Simulation summary

Calculations on MoO2Cl2(ads) → MoOCl2(ads) + O(ads) on Mo(110) at a C2H5 precoverage of 3.6 nm⁻² (slab cell with a surface area of 1.12 nm²) with r²SCAN+rVV10//rev-vdW-DF2 (remark: the same calculation in rev-vdW-DF2 missed its lab check on clean surfaces' barriers; the layer rearranges into a higher form than its reference, and a lower one may exist; it may split as it lands) yield a reaction barrier measured from the adsorbed reactant of 0.09 eV.
With rev-vdW-DF2, we obtain for the reaction Si2Cl6* → SiCl2SiCl3* + Cl* on Co/Si-terminated CoSi(100) precovered with 3.4 CO per nm² (1.17 nm² cell) (remark: this method missed its lab check on clean surfaces' barriers) a reaction barrier measured from the adsorbed reactant of 0.08 eV and a transition-state destabilisation relative to the clean surface, both energies referenced to the gas (positive = less stable) of 0.55 eV.
Calculations on the reaction CH3CH2OH* → CH2CH2OH* + H* on Ir(111) precovered with 2.5 Me-amd per nm² (1.61 nm² cell, Me-amd: N,N'-dimethylacetamidinate) with rev-vdW-DF2 (remark: this method missed its lab check on clean surfaces' barriers) yield a reaction barrier measured from the adsorbed reactant of 1.04 eV and an E_a of the reverse step, with the products adsorbed apart as the reference of 0.87 eV.
Calculations on the reaction Si2H6* → 2 SiH3* on Si-terminated PtSi(011) (axes b < a < c) precovered with 3.8 CH3 per nm² (1.58 nm² cell) with RPBE//rev-vdW-DF2 (remark: the reactant is unbound in this method, so this means little) yield a reaction barrier measured from the adsorbed reactant of 0.92 eV.
With optB88-vdW//rev-vdW-DF2, we obtain for the reaction Si3H8* → SiH3SiHSiH3* + H* on Si/Ti-terminated Ti5Si3(0001) (remark: the same calculation in rev-vdW-DF2 missed its lab check; the program warned about an electronic state; it probably has a faster way to split) a reaction barrier measured from the adsorbed reactant of 0.26 eV and a transition-state level on the energy profile, with the gas-phase reactant as zero of -2.27 eV.
With r²SCAN+rVV10//rev-vdW-DF2, we obtain for the reaction AlHI* → AlH* + I* on Al-terminated D023-ZrAl3(110) (remark: the same calculation in rev-vdW-DF2 missed its lab check) a reaction barrier measured from the adsorbed reactant of 0.08 eV.
With rev-vdW-DF2, we obtain for dissociation of adsorbed MoOCl4 into MoCl4* and O* on Si-terminated MoSi2(112) (tetragonal phase) bearing 3.2 N(CH3)2 per nm² (slab cell with a surface area of 1.24 nm²) (remark: this method missed its lab check on clean surfaces' barriers; only an estimate, as no saddle converged) a reaction barrier measured from the adsorbed reactant of 0.00 eV and a transition-state level on the energy profile, with the gas-phase reactant as zero of -2.59 eV.
With r²SCAN+rVV10//rev-vdW-DF2, we obtain for the elementary step Si$_{2}$Cl$_{6}$* → SiCl$_{2}$SiCl$_{3}$* + Cl* on the Si termination of CoSi$_{2}$(111) at 5.4 nm⁻² Co precoverage (A = 1.12 nm²) (remark: the same calculation in rev-vdW-DF2 missed its lab check on clean surfaces' barriers; may include the slab's own magnetism; the saddle is mainly another motion than the bond's breaking) a reaction barrier measured from the adsorbed reactant of 0.08 eV and a transition-state level on the energy profile, with the gas-phase reactant as zero of -1.02 eV.
Calculations on the loss of one H atom from adsorbed CH3OH to the Hf/N-terminated HfN(100) surface, leaving CH3O* and H* with r²SCAN+rVV10//rev-vdW-DF2 (remark: the same calculation in rev-vdW-DF2 missed its lab check) yield a reaction barrier measured from the adsorbed reactant of 0.32 eV and a transition-state level on the energy profile, with the gas-phase reactant as zero of -0.71 eV.
With optB88-vdW//rev-vdW-DF2, we obtain for the reaction Sc(acac)3* → Sc(acac)2* + acac* on Al/Sc-terminated Al3Sc(111) precovered with 10.3 Sc per nm² (2.03 nm² cell, acac: acetylacetonate) (remark: the same calculation in rev-vdW-DF2 missed its lab check on clean surfaces' barriers; the surface itself rearranges; it may split as it lands; the saddle has no imaginary mode on a rigid slab) a reaction barrier measured from the adsorbed reactant of 0.40 eV.
With rev-vdW-DF2, we obtain for the reaction AlH(iPr-amd)* → Al(iPr-amd)* + H* on Al/Cu-terminated η2-CuAl(001) (axes b < c < a) (iPr-amd: N,N'-diisopropylacetamidinate) (remark: this method missed its lab check; the barrier may be far too high, as the path may not begin at the reactant's lowest pose) a reaction barrier measured from the adsorbed reactant of 1.03 eV.
Calculations on the surface step HBr_ads → Br_ads + H_ads on tetragonal WSi2(112) (Si-terminated) with 6.4 Br per nm² preadsorbed (slab cell with a surface area of 1.24 nm²) with r²SCAN+rVV10//rev-vdW-DF2 (remark: the same calculation in rev-vdW-DF2 missed its lab check on clean surfaces' barriers; the surface itself rearranges; the layer has a lower arrangement that the search missed) yield a reaction barrier measured from the adsorbed reactant of 0.51 eV.
Calculations on the reaction OH* → H* + O* on Ni-terminated δ-Ni2Si(100) (axes b < a < c) precovered with 13.4 Si per nm² (1.05 nm² cell) with r²SCAN+rVV10//rev-vdW-DF2 (remark: the same calculation in rev-vdW-DF2 missed its lab check on clean surfaces' barriers; the surface itself rearranges; the barrier may be too high, as the path starts above the reactants' lowest state) yield a reaction barrier measured from the adsorbed reactant of 1.21 eV and an E_a of the reverse step, with the products adsorbed apart as the reference of 2.05 eV.
With rev-vdW-DF2, we obtain for CH3CH(CH3)OH(ads) → CH3CH(CH2)OH(ads) + H(ads) on Ru(0001) at a C2H5 precoverage of 4.9 nm⁻² (slab cell with a surface area of 1.02 nm²) (remark: this method missed its lab check on clean surfaces' barriers; the layer has a lower arrangement that the search missed; the search may have missed a lower arrangement of the layer) a reaction barrier measured from the adsorbed reactant of 0.89 eV and a transition-state destabilisation relative to the clean surface, both energies referenced to the gas (positive = less stable) of 0.61 eV.
With rev-vdW-DF2, we obtain for the reaction Al(N(CH3)2)2(iPr-amd)* → Al(N(CH3)2)2* + iPr-amd* on Al/Cu-terminated θ-CuAl2(101) (iPr-amd: N,N'-diisopropylacetamidinate) (remark: this method missed its lab check; the surface itself rearranges; DFT didn't follow the whole path) a reaction barrier measured from the adsorbed reactant of 1.29 eV and a transition-state level on the energy profile, with the gas-phase reactant as zero of -0.69 eV.
With optB88-vdW//rev-vdW-DF2, we obtain for Ta(CH3)3Cl2* → Ta(CH3)2Cl2* + CH3* on TaSi2(10-12) with Si termination and a CH3 precoverage of 6.5 per nm² (slab cell with a surface area of 1.53 nm²) (remark: the same calculation in rev-vdW-DF2 missed its lab check on clean surfaces' barriers; the surface itself rearranges; the layer rearranges into a higher form than its reference, and a lower one may exist) a reaction barrier measured from the adsorbed reactant of 1.49 eV and a transition-state level on the energy profile, with the gas-phase reactant as zero of 0.84 eV.